When O at an interstitial site in a-InGaZnO4 (at a site where it rests at charge 0 as a peroxide ion, with O bonded to Ga at 1.94 Å, In at 2.21 Å, and O bonded to In at 2.10 Å, Zn at 2.17 Å) is calculated with r²SCAN (remark: a learned potential made the glass; not checked against measurements, and a related check on crystals missed; a single hole may be bound too weakly; one site in one model), the effective U parameter (correlation energy) is 0.37 eV. We ran HSE06 on oxygen vacancy (V_O) close to the interface between amorphous Al2O3 and amorphous InGaZnO4 (2.0 Å into the amorphous Al2O3 from interface 2, at a site bonded to 2 Al) (remark: one site in one model; not converged with the cell's size; a lower structure may be missing; this method missed its lab check) and found that its U_eff (q = +1) is -1.95 eV. We ran TASK on a •Si≡Si_2O centre near the interface of Si(001)/SiO2/Al:HfO2 (0.5 Å into the Si from interface 4, the lower (001) face of Si against SiO2) (remark: one site in one model; the same calculation in HSE06 failed its lab check) and found that its U_eff (q = 0) is 1.05 eV. When C_i near the SiO2/4H-SiC(11-20) interface (2.2 Å into the amorphous SiO2 from interface 1, bonded to 1 O + 1 Si at charge +2, bonded to 1 O + 2 Si at charge -2) is calculated with r²SCAN (remark: one site in one model; includes a wider rearrangement of the stack; the same calculation in HSE06 missed its lab check), the U_eff (q = 0) is 2.90 eV. We ran r²SCAN on a Si dangling bond (backed by three O) near the interface of nitrided SiO2 on Si(001) (5.9 Å into the amorphous SiO2 from interface 1) (remark: one site in one model; the same calculation in HSE06 missed its lab check) and found that its U_eff (q = 0) is 1.73 eV. We ran HSE06 on one N atom replacing one O atom in amorphous In-Ga-Zn oxide (In:Ga:Zn atomic ratio 2:3:1) (at an O site originally bonded to Ga at 1.88 Å, Ga at 2.02 Å, Zn at 2.12 Å, In at 2.22 Å) (remark: a learned potential made the glass; not checked against measurements, and a related check on crystals missed; a single hole may be bound too weakly; one site in one model) and found that its effective U parameter (correlation energy) is 0.06 eV. We ran HISS on V_N near the Si3N4/Al0.25Ga0.75N interface on the polar faces of Al0.25Ga0.75N (3.3 Å into the Al0.25Ga0.75N from interface 2, the N face, (000-1), of Al0.25Ga0.75N against Si3N4, at a site bonded to 1 Al + 3 Ga) (remark: one site in one model; not converged with the cell's size; the same calculation in HSE06 missed its lab check) and found that its U_eff (q = +2) is -0.39 eV. When one N atom replacing one O atom in amorphous In-Ga-Zn oxide (In:Ga:Zn atomic ratio 3:1:2) (at an O site originally bonded to In at 2.10 Å, In at 2.18 Å, In at 2.21 Å, In at 2.27 Å) is calculated with DD-PBE0 (remark: a learned potential made the glass; not checked against measurements, and a related check on crystals missed; a single hole may be bound too weakly; one site in one model; includes a lasting rearrangement of the glass), the effective U parameter (correlation energy) is -0.30 eV. We ran DD-PBE0 on one N atom replacing one O atom in amorphous In-Ga-Zn oxide (In:Ga:Zn atomic ratio 2:1:3) (at an O site originally bonded to In at 2.05 Å, Zn at 2.16 Å, In at 2.28 Å, In at 2.29 Å) (remark: a learned potential made the glass; not checked against measurements, and a related check on crystals missed; a single hole may be bound too weakly; one site in one model) and found that its effective U parameter (correlation energy) is -0.29 eV. We ran HSE06 on model 2 of the a-SiO2/a-InGaZnO4 interface with a nearby oxygen vacancy (0.5 Å into the amorphous InGaZnO4 from interface 1, at a site bonded to 1 In + 1 Si + 1 Zn) (remark: one site in one model; includes a wider rearrangement of the stack; not converged with the cell's size; a lower structure may be missing; this method missed its lab check) and found that its U_eff (q = +1) is -0.57 eV. When oxygen vacancy (V_O) close to the interface between amorphous Al2O3 and amorphous InGa3Zn2O8 (1.9 Å into the amorphous Al2O3 from interface 1, at a site bonded to 2 Al + 1 Ga) is calculated with TASK (remark: one site in one model; a nearby site is lower; a lower state of another sort isn't counted; a lower structure may be missing; the same calculation in HSE06 missed its lab check), the U_eff (q = +1) is -0.37 eV.